{"compound": "wurtzite aluminum nitride", "system": "As(Al) center, net spin 0 μB at charge +2 and 1 μB at charge +1", "method": "r2SCAN", "remark": "one charge is never the lowest (negative U); such energies were too low in their lab check", "classical (Franck-Condon) emission energy for radiative electron capture at charge +2 [eV]": 0.79, "E_opt (vertical), electron photoionization to the conduction band from charge +1 [eV]": 3.44, "vertical PL energy, valence band hole captured by the defect at q = +1 [eV]": 1.46, "vertical valence-band-to-defect transition energy, initial charge +2 [eV]": 4.11}
{"compound": "CH4 on Co(0001) with every fcc hollow filled by H", "system": "coverage 1.19 per nm², intact", "method": "r²SCAN+rVV10", "adsorbate net charge from Bader analysis [e]": -0.01, "ΔΦ_ads [eV]": -0.04, "size of the Hirshfeld-partitioned spin moment on the adsorbed species [Bohr magnetons]": 0.00}
{"compound": "4H-SiC", "space_group": "P63mc", "system": "C on Si's site next to N on C's site, 4H polytype, charge 0, Cs symmetry, local vibrational mode: the highest of 3, mostly of atoms other than the defect's C and N, in a phonon gap", "method": "RPBE at r²SCAN's lattice", "remark": "its lab check passed, but had no case like this", "harm. freq. [cm^-1]": 707}
{"compound": "vacancy-compensated Er-doped Pca2₁ ZrO2, Er on 6.25% of cation sites and vacancies on 1.56% of O sites", "system": "(001) film at -2% biaxial strain, one quasi-random Zr30Er2O63 cell", "method": "r²SCAN+rVV10", "mean polar off-site displacement of the anion sublattice from fluorite [Å]": 0.283}
{"compound": "clean Si(001)-2×1", "system": "band of the antisymmetric Ge-H stretch of GeH2 bonded to Ge (mixed with the antisymmetric Ge-H stretch of GeH2 bonded to two Ge; one mode per cell) at the reacting site after the step Ge2H6(g) → Ge2H5* + H* (at the two atoms of one dimer (bare Ge and bare Ge)), 2.4 nm² cell", "method": "r²SCAN+rVV10", "remark": "not checked against measurements; the product may have lower forms", "infrared intensity per cell for polarization perpendicular to the surface [km/mol]": 61}
{"compound": "gaseous TiCl", "system": "name: titanium monochloride", "method": "binary-encounter-Bethe (BEB) theory on G0W0 levels//ωB97X-D3(BJ)", "remark": "not checked against measurements", "8 eV total electron ionisation (EI) cross-section [Å²]": 0.168, "10 eV total electron ionisation (EI) cross-section [Å²]": 0.724, "12 eV total electron ionisation (EI) cross-section [Å²]": 1.48, "15 eV total electron ionisation (EI) cross-section [Å²]": 3.08, "20 eV total electron ionisation (EI) cross-section [Å²]": 5.06, "30 eV total electron ionisation (EI) cross-section [Å²]": 7.25}
{"compound": "diamond (carbon)", "system": "Be(C) center, charge -2, atom: C with 3 C at 1.51 Å and 1 Be at 1.64 Å, 1.6 Å from the defect", "method": "r²SCAN ΔSCF", "remark": "such values missed their lab check; one k-point can split like atoms by about 0.3 eV", "C 1s binding energy shift with respect to the pristine bulk [eV]": -4.22, "initial-state C 1s binding-energy shift with respect to the pristine crystal [eV]": -4.35, "final-state relaxation contribution to the C 1s BE shift from the perfect-lattice value [eV]": 0.13}
{"compound": "Sc-doped monoclinic ZrO2 (P21/c) with Sc on 12.5% of cation sites and charge-compensating vacancies on 3.12% of O sites", "system": "clamped to the polar phase's (001) plane at +2% biaxial strain, in its own lowest orientation, one quasi-random Zr28Sc4O62 cell", "method": "r²SCAN+rVV10", "remark": "not checked against measurements", "calculated bandgap energy (counting any defect levels) [eV]": 3.8}
{"compound": "individual Mg adatom at the Hf(0001) B-step with triangular microfacets", "method": "transition-state theory on PBEsol", "remark": "the same calculation in r2SCAN+rVV10 missed its lab check on barriers", "k_terrace per path for hopping (T = 25 °C) [s⁻¹]": 3.2e+10, "k_terrace per path for hopping (T = 100 °C) [s⁻¹]": 8e+10}
{"compound": "pentatitanium trisilicide", "space_group": "P6_3/mcm", "system": "F(i) center, most stable site, F next to 6 Ti, F taken from F2 gas", "method": "r2SCAN", "remark": "not checked against measurements", "heat of solution without zero-point correction [eV]": -4.25, "E_sol (with ZPE) [eV]": -4.24}
{"compound": "aqueous oxalic acid attack on the Zn-O bond joining Zn(OH)(H2O)2 and OZn(OH)(H2O)2 in a cluster model of an In/Ga/Zn/Sn oxide like IGZO or ITO", "system": "3 further explicit waters, etchant at 1 mol/L, a path on which the metal first binds the new group", "method": "ωB97M-V/SMD//B3LYP-D4", "remark": "this method missed its lab check; includes the metal's uptake of water; the metal may hold too few waters; forms with a further bridge, which can be much lower, were left out", "G(reactant complex) − G(separated reactants) at 25 °C [kJ mol⁻¹]": -83.8, "first transition-state free energy referenced to the reactants at infinite separation (zinc–oxygen bond formation, 25 °C) [kJ mol⁻¹]": -79.4, "ΔG of the first intermediate (bond unbroken, new non-aqua ligand on the metal) vs. separated reactants at 25 °C [kJ mol⁻¹]": -93.3}
{"compound": "hafnon (hafnium orthosilicate)", "system": "V(O)-La(Hf) associate, in its lowest form at each charge", "method": "HSE06", "remark": "not checked against measurements", "hydrostatic strain-induced shift in formation energy for charge state q = +1 at ΔV/V = -1.5%, with E_F at the valence band maximum [meV]": 296, "hydrostatic strain-induced shift in formation energy for charge state q = +1 at ΔV/V = +1.5%, with E_F at the valence band maximum [meV]": -310, "change in defect formation energy at -2% biaxial strain in the (001) plane for charge state +1, with the Fermi level at the VBM [meV]": 350, "change in defect formation energy at +2% biaxial strain in the (001) plane for charge state +1, with the Fermi level at the VBM [meV]": -408, "formation energy at -1% strain under [100] uniaxial stress relative to the unstrained crystal, charge state +1, energetically most favourable orientation, Fermi level at the valence band maximum [meV]": 82, "formation energy at +1% strain under [100] uniaxial stress relative to the unstrained crystal, charge state +1, energetically most favourable orientation, Fermi level at the valence band maximum [meV]": -120}
{"compound": "the reaction HF* + O* → OH* + F* on Ir(100)", "method": "RPBE//rev-vdW-DF2", "remark": "not checked against measurements", "surface reaction energy ΔE, each adsorbate in its own cell [eV]": -0.22}
{"compound": "clean Si(001)-2×1 terminated by a monolayer of Ge", "system": "neutral Pb atom on Si's site, 2.36 nm² cell", "method": "r²SCAN+rVV10", "mean Pb–host bond length d_avg at a site in the second atomic layer [Å]": 2.70, "mean bond length of Pb to its host neighbors in the third layer, inter-row site [Å]": 2.61, "mean Pb–host bond length in the third atomic layer (under a dimer row) [Å]": 2.82, "mean host–Pb bond length for substitutional Pb in the fourth atomic layer between the dimer rows [Å]": 2.60, "mean Pb–host bond distance at a fourth-layer site beneath a dimer row [Å]": 2.59, "mean Pb-host bond distance (Pb in the 6th atomic layer) [Å]": 2.58}
{"compound": "low-cristobalite SiO2(101) carrying 4.9 single (Q³) SiOH groups per 100 Å²", "system": "reaction Zn-O-H* + ZnEt2 → Zn-O-ZnEt* + C2H6 (next cycle's ligand exchange; following O-H* + ZnMe2 → O-ZnMe* + CH4 and then O-ZnMe* + H2O → O-Zn(OH)* + CH4; the grafted Zn is bonded to one O and one OH of the surface), 1.63 nm² cell", "method": "r²SCAN+rVV10", "remark": "the reference surface relaxed to a lower form", "slab HOMO energy vs. vacuum after reaction (any gas-phase product removed) [eV]": -6.71, "lowest unoccupied eigenvalue of the final-state slab (E_vac = 0, any gas-phase product removed) [eV]": -1.78, "outward dipole moment change Δμ per cell after the reaction step, relative to the surface before it, excluding any gas-phase product [e Å]": -0.15}
{"compound": "bare anatase TiO2(101)", "system": "band of the Ti-O stretch of O bonded to Hf and two Ti (mixed with the symmetric Hf-O stretch of O bonded to Hf and two Ti; one mode per cell) at the reacting site after the step HfCl4 → HfCl3* + Cl*, 1.2 nm² cell", "method": "rev-vdW-DF2", "remark": "such values missed their lab check in r2SCAN+rVV10; the product may have lower forms", "harm. freq. [cm^-1]": 662}